DFT results

GGA-PBEsol predicts that Sb substituting for Cu in L12 AuCu3 [Pm-3m] (1 in 24) has a near-Fermi-level density of states (DOS, window half-width ≈ 0.4 eV) of 0.291 states/eV per atom.
HSE gives Ni2AlSi2Ge [P21] a near-Fermi-level density of states (DOS, window half-width ≈ 0.4 eV) of 0.164 states/eV per atom and a mixing enthalpy with respect to C2221 Ni2AlGe3 and C2221 Ni2AlSi3 of 5.870 meV atom⁻¹.
HSEsol gives RuWO5 [Pmma] a near-Fermi-level density of states (DOS, window half-width ≈ 0.4 eV) of 0.127 states/eV per atom.
OFR2 predicts that a neutral F vacancy in LiTcF6 [Fm-3m] (32-atom cell) (remark: doubtful: the average over energy may be far from the value at the Fermi level itself, and can even change the other way) has a near-Fermi-level density of states (DOS, window half-width ≈ 0.4 eV) of 1.021 states/eV per atom.
r²SCAN predicts that a neutral molybdenum-on-iron antisite defect (Mo_Fe) in Hf2MoFe3 [R-3m, No. 166] (24-atom host supercell) (remark: not the ground state) has a near-Fermi-level density of states (DOS, window half-width ≈ 0.4 eV) of 0.684 states/eV per atom, a spin polarisation near the Fermi level of 18.67 %, a net spin magnetic moment per cell of 19.66 μ_B and a max. atomic spin moment m_s of 2.404 μ_B.
r²SCAN predicts that substitutional nitrogen on the carbon site (N_C) in Mn23C6 [Fm-3m, No. 225] (site fraction 1/6) (remark: doubtful) has a near-Fermi-level density of states (DOS, window half-width ≈ 0.4 eV) of 0.726 states/eV per atom, a spin polarisation near the Fermi level of -4.54 %, a net spin magnetic moment per cell of 18.32 μ_B and a max. atomic spin moment m_s of 3.577 μ_B.
r²SCAN gives MgZrGa6 [P4/mmm] a near-Fermi-level density of states (DOS, window half-width ≈ 0.4 eV) of 0.335 states/eV per atom.
HSE gives CV2 [P-3m1, No. 164] a near-Fermi-level density of states (DOS, window half-width ≈ 0.4 eV) of 0.342 states/eV per atom.